DFT results

According to r2SCAN on r2SCAN+rVV10 geometries, a C atom (bonded to 2 H, N and C) of gaseous 2-dimethylaminoethanol (Hdmae) (single molecule in vacuum) has a Bader charge of C (ground state) of 0.38 e and a Bader charge of C (with the core hole, counting its charge) of -0.75 e.

According to HSE06-D3(BJ)//r2SCAN+rVV10, the ligand transfer F* + Zn(CH3)2 → CH3* + ZnF(CH3), which hands CH3 to a top Zn atom (originally bonded to 4 F and 1 O) on fluorinated (10-10) facet of wurtzite-phase ZnO carrying 11.9 F per square nanometre (A = 1.34 nm² per surface cell) (remark: r2SCAN+rVV10 missed its lab check on barriers; other bonds change too; the surface is metastable, as it has a lower form) has an activation barrier (from an intermediate) of 0.44 eV, a transition-state energy (relative to the separated reactants) of -0.30 eV, a reverse barrier (from an intermediate) of 0.71 eV and an overall barrier (largest rise from any state to a later one, desorption included) of 1.47 eV.

According to HSE06 on r2SCAN geometries, an H atom (neighbours Ga at 1.67 Å (which has 3 O), Ga at 1.73 Å (3 O); nearest O at 2.60 and 2.62 Å) at an O vacancy holding one H (charge +1; as H on metal; the missing O was bonded to 3 Ga; nearest metals Ga at 1.7 Å, Ga at 2.0 Å, Ga at 2.7 Å, Zn at 3.2 Å and Zn at 3.2 Å) in amorphous Ga-Zn oxide (Ga:Zn = 1:1) (remark: such values missed their lab check, which had only other elements; a learned potential made the glass) has a quadrupole coupling C_Q of ²H of 0.057 MHz and a field-gradient asymmetry η of 0.76.

At the HSE06 on r2SCAN+rVV10 geometries level, rock salt Al0.67Sc0.33N with Be on 2.08% of the cation sites and O on 2.08% of the anion sites (stress-free, one quasi-random Al31Sc16BeN47O cell) (remark: the same calculation in r2SCAN+rVV10 missed its lab check) shows an energy relative to the wurtzite phase of 116.8 meV per formula unit.

According to LC-ωPBE-D3(BJ)/SMD//B3LYP-D4 with no outer waters, the aqueous conversion of [VO(C6H5O2)(OH)(H2O)2]⁺ (distorted octahedral, singlet, ligand bound by 1 phenolic O and 1 phenolic OH, protonated at coordinated phenolic O) to [VO2(C6H6O2)(H2O)3]⁺ (octahedral, singlet, ligand bound by 1 phenolic OH, protonated at coordinated phenolic O and phenolic O) (balanced by liquid water; ligand, in any protonation state: catecholate) (remark: not checked against measurements) has a standard Gibbs energy change at 25 °C of 31.7 kJ/mol.

According to transition-state theory with Eckart tunneling on ωB97M-V//ωB97X-D3(BJ), the gas-phase reaction Hf(CH3O)3Cp + B(OH)(OSiH3)2 → Hf(OB(OSiH3)2)(CH3O)2Cp + CH3OH (second reactant: a molecular model of boron's hydroxyl; surface modeled: silica) (remark: not checked against measurements; overstated, as the saddle lies below the reactants) has a log10 of the reaction probability per collision (100 °C, high-pressure limit) of -5.3, a log10 of the reaction probability per collision (200 °C, high-pressure limit) of -5.9, a log10 of the reaction probability per collision (300 °C, high-pressure limit) of -6.3 and a log10 of the reaction probability per collision (400 °C, high-pressure limit) of -6.5.

At the HSE06 on r2SCAN+rVV10 geometries level, wurtzite Al0.83Sc0.17N with compensating vacancies on 4.17% of the cation sites and compensating vacancies on 4.17% of the N sites (stress-free, one quasi-random Al38Sc8N46 cell, uniform polarization reversal through the layered hexagonal structure) shows a theoretical band gap (at the transition state) of 2.1 eV.

At the PBE0-D3(BJ)//ωB97X-D3(BJ) level, gaseous Ta(NH2)2⁺ (triplet, cation of: diamidotantalum) (remark: the singlet is spin-contaminated, so the true gap may differ much; a ground state's spin is unsure) shows an electronic energy of the singlet relative to the triplet of 0.09 eV.

At the DD-r2SCAN level, interstitial Mo in monoclinic HfO2 (P21/c) (net spin 1 μB at charge -1 and 0 μB at charge -2) (remark: the host also self-traps holes; such values missed their lab check) shows a vertical emission energy if radiative (hole capture at charge -2) of 4.94 eV.

At the r²SCAN level, an In atom (bonded to 5 O; 3.69 Å from the defect) at interstitial H (charge +1; as a hydroxyl; nearest metals Ga at 2.3 Å, Ga at 2.5 Å, Zn at 2.7 Å, Ga at 3.3 Å and In at 3.3 Å) in amorphous 2:1:2 indium-gallium-zinc oxide (remark: such values missed their lab check, which had only other elements; a learned potential made the glass; includes a lasting rearrangement of the glass; the sign means little, as η is near 1) shows a quadrupole coupling C_Q of ¹¹⁵In of 234 MHz and a field-gradient asymmetry η of 0.99.

At the r²SCAN level, the I_2 stacking fault on (0001) in Sc (P63/mmc, No. 194) (remark: rough) shows an expansion normal to the fault of 0.11 Å.

At the r2SCAN+rVV10 level, a polar Pca2_1 ZrO2(001) slab between the N faces of two WN(0001) electrodes shorted together (film thickness 8 cation planes, NiAs-type WN electrodes strained to the film, sharp interfaces, single domain, cubic fluorite reference for P, plane index increasing in the direction of P) (remark: not checked against measurements; the electrode is strained by up to 6.8%; an electrode reconstructed) shows a density of states at the Fermi level in cation plane 1 of 0.0044 per eV per cation, a density of states at the Fermi level in cation plane 2 of 0.00017 per eV per cation, a density of states at the Fermi level in cation plane 3 of 1.1e-05 per eV per cation, a density of states at the Fermi level in cation plane 4 of 1.4e-06 per eV per cation, a density of states at the Fermi level in cation plane 5 of 9.5e-06 per eV per cation and a density of states at the Fermi level in cation plane 6 of 0.00013 per eV per cation.